Crystal	Space group	Theory	Remark	Formation energy [eV/atom]
Ge2Bi2STe4	R3m	rVV10	-	-0.17
Ni2Cu2Al	I4/mmm	GGA-PBEsol	-	-0.27
Mg4LaCd	P4/mmm	GGA-PBEsol	-	-0.08
stannite-type Ag2ZnGeSe4	-	LDA	doubtful: it includes the strain energy of another functional's geometry	-0.22
Pb4CdS3Se2	I4mm	r²SCAN+SOC	doubtful: it includes the strain energy of another functional's geometry	-0.57
Mg2AlGa3O8	R-3m	r²SCAN+D3(BJ)	doubtful: it includes the strain energy of another functional's geometry	-2.63
KBaAgVSe4	I-4	vdW-DF-cx	doubtful: it includes the strain energy of another functional's geometry	-0.94
Ba2Zn4AlGaIn2	Amm2	PET-MAD-S 1.6 (machine-learned potential)	-	-0.35
Hf2CuH2	I4/mmm	SevenNet-0 (machine-learned potential)	doubtful: it relaxed to a cell whose proportions differ from the given one's by over 8%	-0.35
HfWSe2Te2	P-6m2	r²SCAN+rVV10	-	-0.55
Au2GaAlSe4	I-42m	r²SCAN+D4+SOC	-	-0.41
Li2BeSiTe4	I-4	r²SCAN+D3(BJ)-ATM	-	-0.60
InGaSbAs	Pm	r²SCAN	-	-0.28
Ca4Sn6AlZn	P1	PET-OMat-S (machine-learned potential)	-	-0.42
InAlS2	I4/mcm	GGA-PBEsol	-	-0.84
CaPtGe	Imm2	GGA-PBEsol	-	-0.92